DFT results

We ran TASK on interstitial H close to the interface of HfO$_2$ on the In-terminated (001) surface of InAs (1.8 Å into the InAs from interface 1, the upper cation-terminated (001) face of InAs against HfO2, bonded to 1 O at charge +1, bonded to 1 In at charge -1) (remark: one site in one model; one charge is only metastable; its depth differs with its charge; the same calculation in HSE06 missed its lab check) and found that its transition level above valence band of InAs (+1/0) is 2.24 eV and its transition level above valence band of InAs (+1/-1) is 1.19 eV. We ran HISS on an As vacancy near the Al$_2$O$_3$/In-terminated InAs(001) interface (2.0 Å deep in InAs, measured from interface 1 (upper cation-terminated (001) face of InAs against Al$_2$O$_3$), 4 In neighbours) (remark: one site in one model; a metastable level in HSE06; a nearby site is lower; a lower state of another sort isn't counted; includes a wider rearrangement of the stack; the defect moves or rebonds away from this site; not converged with the cell's size; the same calculation in HSE06 missed its lab check) and found that its transition level above valence band of InAs (+2/+1) is 0.12 eV.